Simulation summary

Nb2C (P-3m1) (+1.5% [11-20] uniaxial strain) was studied in PBE, where its mean transverse strain equals -0.588 %.
Within PBEsol, NaLaTi2O6 (P4/mmm) (+0.8% [110] uniaxial strain) is found to have a mean transverse strain of -0.209 %.
Within PBE, Ti2Ga (P6_3/mmc) (+2% [11-20] uniaxial strain) is found to have a mean transverse strain of -0.546 %.
Ba6ZrSnO2 (P4/mmm) (+1% [001] uniaxial strain) was studied in LDA, where its mean transverse strain equals -0.234 %.
Nb2Co3Ag (R-3m) (-0.5% [1-100] uniaxial strain) was studied in PBE, where its mean transverse strain equals 0.180 %.
Ba2ZrPbO6 (P4/mmm) (-3% [001] uniaxial strain) was studied in PBEsol, where its mean transverse strain equals 0.693 %.
PbCdSSe (P63mc) (-0.75% uniaxial strain along [0001]) was studied in PBE, where its mean transverse strain equals 0.158 %.
Within PBE+D3(BJ), SbB7N8 (Cm) (+0.75% [010] uniaxial strain) (remark: doubtful: the k-mesh, or the interpolation on it, may be too coarse) is found to have a mean transverse strain of -0.180 %.
ZnBiF6 (R-3) (-2.4% uniaxial strain along [0001]) was studied in PBEsol, where its mean transverse strain equals 1.661 %.
anti-K2NiF4-type Ca4Bi2O (+1.5% [001] uniaxial strain) was studied in PBEsol, where its mean transverse strain equals -0.302 %.
Gd2CuO4 (I4/mmm) (-1.5% uniaxial strain along [110]) was studied in PBEsol, where its mean transverse strain equals 0.349 %.
ordered CuS0.5Se0.5 (P3m1) (+0.75% [0001] uniaxial strain) was studied in PBE, where its mean transverse strain equals -0.129 %.
ScBiAl2O6 (R3) (-1.6% [1-100] uniaxial strain) was studied in PBE, where its mean transverse strain equals 0.478 %.
Within PBE, Sr2CoMnO5 (P4/mmm) (+2.4% uniaxial strain along [001]) is found to have a mean transverse strain of -0.501 %.
Within PBE, Li2PbMgP2O8 (P-3) (-1.6% [11-20] uniaxial strain) is found to have a mean transverse strain of 0.471 %.
Within LDA, Sr3ZrTi2O9 (P-3m1) (-3% uniaxial strain along [0001]) is found to have a mean transverse strain of 0.867 %.